Calculated properties

- initially bare Ru(0001), after adsorbing 5.3 I per nm², removal of one surface atom as RuI4(g), 0.76 nm² cell: r2SCAN+rVV10 (remark: not checked against measurements; an upper bound) removal energy (at the easiest site found, with any ligands taken from the surface) 12.82 eV
- initially bare ZrN(100), after replacing 1.2 N per nm² by 3 F each, removal of one surface atom as NF3(g), 0.84 nm² cell: r2SCAN+rVV10 (remark: not checked against measurements; an upper bound) removal energy (at the easiest site found, with any ligands taken from the surface) 17.64 eV
- 4H-SiC(11-20) with 11.2 HF nm⁻² adsorbed on the initially clean surface, removal of one surface atom as SiF3(g), lateral cell area of 1.07 nm²: HSE06//r2SCAN+rVV10 (remark: not checked against measurements; a rebuilt layer, which a real surface needn't reach; an upper bound) removal energy (at the easiest site found, with any ligands taken from the surface) 4.03 eV
- Ge(100)-(2×1) with each dimer capped by two Cl, one per atom, plus 18.8 adsorbed O per nm², removal of one surface atom as GeO(g), lateral cell area of 1.28 nm²: HSE06//r2SCAN+rVV10 (remark: not checked against measurements; a rebuilt layer, which a real surface needn't reach; an upper bound) removal energy (at the easiest site found, with any ligands taken from the surface) 2.19 eV
- O/Si0.5Ge0.5(100)-p(2×2) (buckled dimers) at 0.8 O nm⁻², from the clean surface, removal of one surface atom as GeO(g), lateral cell area of 1.23 nm²: r2SCAN+rVV10 (remark: not checked against measurements; a rebuilt layer, which a real surface needn't reach; an upper bound; one random arrangement of the alloy) removal energy (at the easiest site found, with any ligands taken from the surface) 4.98 eV
- I/Si(111), coverage 3.9 I nm⁻², adsorbed on the clean 2×2 adatom/rest-atom reconstruction, removal of one surface atom as SiI2(g), lateral cell area of 1.53 nm²: HSE06//r2SCAN+rVV10 (remark: not checked against measurements; a rebuilt layer, which a real surface needn't reach; an upper bound) removal energy (at the easiest site found, with any ligands taken from the surface) 4.32 eV
- β-Si3N4(10-10) after adsorption of 4.5 hydrogen atoms per nm² on the clean surface, removal of one surface atom as NH3(g), lateral cell area of 1.32 nm²: r2SCAN+rVV10 (remark: not checked against measurements; a rebuilt layer, which a real surface needn't reach; an upper bound) removal energy (at the easiest site found, with any ligands taken from the surface) 5.41 eV
- surface obtained by adsorbing 7.0 HCl per nm² on the bare (001) face of anatase TiO2, removal of one surface atom as TiCl4(g), lateral cell area of 1.28 nm²: r2SCAN+rVV10 (remark: not checked against measurements; a rebuilt layer, which a real surface needn't reach; an upper bound; the starting surface has a lower form) removal energy (at the easiest site found, with any ligands taken from the surface) 3.27 eV
- Co(0001) surface carrying 9.5 adsorbed chlorine atoms per nm², with no termination before adsorption, removal of one surface atom as CoCl2(g), lateral cell area of 0.63 nm²: RPBE//r2SCAN+rVV10 (remark: not checked against measurements; an upper bound) removal energy (at the easiest site found, with any ligands taken from the surface) 0.84 eV
- surface of amorphous HfO2, initially clean, with HCl adsorbed at an areal density of 10.0 nm⁻², removal of one surface atom as HfCl4(g), lateral cell area of 1.20 nm²: RPBE//r2SCAN+rVV10 (remark: not checked against measurements; a rebuilt layer, which a real surface needn't reach; an upper bound; one patch of a glass that a learned potential made) removal energy (at the easiest site found, with any ligands taken from the surface) 0.38 eV
- Ir(100) surface carrying 6.8 adsorbed oxygen atoms per nm², with no termination before adsorption, removal of one surface atom as Ir(g), lateral cell area of 1.18 nm²: r2SCAN+rVV10 (remark: not checked against measurements; an upper bound) removal energy (at the easiest site found, with any ligands taken from the surface) 8.62 eV
- cubic TaN(100), initially unterminated, after 7.8 N/nm² were exchanged for 3 F each, removal of one surface atom as Ta(g), lateral cell area of 0.77 nm²: RPBE//r2SCAN+rVV10 (remark: not checked against measurements; a rebuilt layer, which a real surface needn't reach; an upper bound; r2SCAN+rVV10's magnetism here may be an artefact; the slab may be too thin; the starting surface has a lower form) removal energy (at the easiest site found, with any ligands taken from the surface) 9.34 eV
- tetragonal SrTiO3(001) with SrO termination, initially bare, after uptake of 7.4 HBr/nm², removal of one surface atom as H2O(g), lateral cell area of 1.21 nm²: r2SCAN+rVV10 (remark: not checked against measurements; a rebuilt layer, which a real surface needn't reach; an upper bound) removal energy (at the easiest site found, with any ligands taken from the surface) 1.52 eV
- clean (100) surface of tungsten, removal of one surface atom as W(g), lateral cell area of 0.80 nm²: rev-vdW-DF2//r2SCAN+rVV10 (remark: not checked against measurements; an upper bound; r2SCAN+rVV10's magnetism here may be an artefact) removal energy (at the easiest site found, with any ligands taken from the surface) 9.04 eV
- GaAs(110) + 8.9 F/nm² (adsorbed on the bare surface), removal of one surface atom as GaF2(g), lateral cell area of 1.35 nm²: HSE06//r2SCAN+rVV10 (remark: not checked against measurements; a rebuilt layer, which a real surface needn't reach; an upper bound) removal energy (at the easiest site found, with any ligands taken from the surface) 3.51 eV
- originally adsorbate-free (111) facet of bixbyite Y2O3 after an uptake of 9.3 HBr per nm², removal of one surface atom as YBr3(g), lateral cell area of 1.94 nm²: rev-vdW-DF2//r2SCAN+rVV10 (remark: not checked against measurements; a rebuilt layer, which a real surface needn't reach; an upper bound) removal energy (at the easiest site found, with any ligands taken from the surface) 2.47 eV